Computed values

With CCSD(T)//PBE0-D3(BJ), we obtain for the gas-phase reaction SeMe(vinyl) → SeMe + vinyl (remark: not checked against measurements) a bond dissociation energy at 298 K (as an enthalpy) of 307.7 kJ/mol.

With PBE0-D3(BJ), we obtain for the gas-phase reaction ZrH2 → ZrH + H (remark: not checked against measurements; a ground state's spin is unsure; spin-orbit coupling is treated only roughly) a bond dissociation energy at 298 K (as an enthalpy) of 283.5 kJ/mol and a ΔS(298 K, 1 bar) for the reaction of 94 J/(mol K).

With ωB97M-V//PBE0-D3(BJ) in PySCF, we obtain for the gas-phase reaction Si(NMe2)(OMe)3 → Si(NMe2)(OMe)2 + OMe (remark: not checked against measurements) a bond dissociation energy at 298 K (as an enthalpy) of 513.9 kJ/mol.

With CCSD(T)//PBE0-D3(BJ), we obtain for the gas-phase reaction MoOF4 → MoOF3 + F a bond dissociation energy at 298 K (as an enthalpy) of 422.2 kJ/mol.

With ωB97M-V//PBE0-D3(BJ), we obtain for the gas-phase reaction HfCl4(CO) → HfCl4 + CO (remark: not checked against measurements) a bond dissociation energy at 298 K (as an enthalpy) of 20.3 kJ/mol, a reaction Gibbs free energy at 298 K and 1 bar of -18 kJ/mol, a reaction Gibbs free energy at 500 K and 1 bar of -46 kJ/mol and a reaction Gibbs free energy at 700 K and 1 bar of -73 kJ/mol.

With ωB97M(2)//PBE0-D3(BJ), we obtain for the gas-phase reaction Y(iBu)Cl2 → YCl2 + iBu (remark: not checked against measurements) a bond dissociation energy at 298 K (as an enthalpy) of 280.0 kJ/mol.

With r2SCAN-D4//PBE0-D3(BJ), we obtain for the gas-phase reaction Ag(NH2) → Ag + NH2 (remark: not checked against measurements) a bond dissociation energy at 298 K (as an enthalpy) of 176.7 kJ/mol.

Calculations on the gas-phase reaction Sn(thd)2 → Sn(thd) + thd (thd: 2,2,6,6-tetramethyl-3,5-heptanedionato) with ωB97M-V//PBE0-D3(BJ) (remark: not checked against measurements) yield a bond dissociation energy at 298 K (as an enthalpy) of 374.2 kJ/mol, a reaction Gibbs free energy at 298 K and 1 bar of 305 kJ/mol, a reaction Gibbs free energy at 500 K and 1 bar of 256 kJ/mol and a reaction Gibbs free energy at 700 K and 1 bar of 207 kJ/mol.

With r2SCAN-D4//PBE0-D3(BJ), we obtain for the gas-phase reaction Bi(NMe2)3 → Bi(NMe2)2 + NMe2 (remark: not checked against measurements) a bond dissociation energy at 298 K (as an enthalpy) of 167.9 kJ/mol.

Calculations on the gas-phase reaction Zr(NH2)4 → Zr(NH2)3 + NH2 with CCSD(T)//PBE0-D3(BJ) (remark: not checked against measurements) yield a bond dissociation energy at 298 K (as an enthalpy) of 411.1 kJ/mol.

Calculations on the gas-phase reaction Ta(OH)5 → Ta(OH)4 + OH with ωB97M-V//PBE0-D3(BJ) (remark: not checked against measurements) yield a bond dissociation energy at 298 K (as an enthalpy) of 465.9 kJ/mol, a reaction Gibbs free energy at 298 K and 1 bar of 417 kJ/mol, a reaction Gibbs free energy at 500 K and 1 bar of 383 kJ/mol and a reaction Gibbs free energy at 700 K and 1 bar of 350 kJ/mol.

Calculations on the gas-phase reaction GeMe3(NC4H8) → GeMe3 + NC4H8 (NC4H8: pyrrolidino) with r2SCAN-D4//PBE0-D3(BJ) (remark: not checked against measurements) yield a bond dissociation energy at 298 K (as an enthalpy) of 281.4 kJ/mol.